LDA predicts that C₂N₄O₄S₃ [C2/c, monoclinic] has a calculated Eg (direct) of 1.815 eV.
Experimentally, InN (wurtzite, P63mc) has a band gap of 0.67 eV (300 K). r2SCANh gives indium nitride (InN) [R3m, rhombohedral] a calculated Eg (direct) of 0.387 eV.
GW (G0W0@HSE06) gives ScGe₂SbTe₅ [P3m1, trigonal] a calculated Eg (direct) of 0.692 eV.
r2SCAN predicts that Na4Y2ScInSe8 [C2/m] has a calculated Eg (direct) of 0.943 eV.
When Te (P3121) is measured, the band gap is 0.33 eV (0 K). r2SCAN+D3(BJ) predicts that tellurium (Te) [P4₁, tetragonal] has a calculated Eg (direct) of 0.636 eV.
HSE06 gives Al₄PAsBiSb [Pm, monoclinic] a calculated Eg (direct) of 0.922 eV and a hole effective mass mh* harmonically averaged over directions of 0.185 m0.
LDA gives SnH₇N₃O₃ [P2₁/c, monoclinic] a calculated Eg (direct) of 3.289 eV.
revM11 predicts that Pb₂ZrCaO₆ [F4̄3m, cubic] (in the unit cell of CaTiPb₂O₆) has a calculated Eg (direct) of 9.978 eV and a median energy of optical transitions of 14.13 eV.
B3LYP predicts that Ti₂LaKO₆ [Fm3̄m, cubic] has a calculated Eg (direct) of 3.651 eV.
revTPSS predicts that BiRhSe [P2₁3, cubic] (at 1.5 GPa) has a calculated Eg (direct) of 0.665 eV.
In the lab, unstrained In2Ge2O7 (C2/m) shows a band gap of 4.43 eV. HSE06 gives indium germanate (In₂Ge₂O₇) [Fd3̄m, cubic] ((111) plane strained biaxially by -0.75%) a calculated Eg (direct) of 3.264 eV, an energy relative to the unstrained structure of 1.262 meV/atom and an average in-plane stress (tensile positive) of -2.373 GPa.
HSE12 gives ScYSe3 [P21/m] a calculated Eg (direct) of 2.008 eV.
HSE06 predicts that BiTiBaNaO₆ [F4̄3m, cubic] (in the unit cell of NaSrTiBiO₆) has a calculated Eg (direct) of 2.640 eV.
LDA gives C₄H₆Cl₁₀Ge₄ [P1̄, triclinic] a calculated Eg (direct) of 3.984 eV.
r2SCAN predicts that HgCu₂SiSeS₂Te [Cm, monoclinic] has a calculated Eg (direct) of 0.559 eV.
optB88-vdW gives C₉H₉ClN₂O₂ [P1̄, triclinic] ((001) plane strained biaxially by +0.8%) a calculated Eg (direct) of 2.502 eV.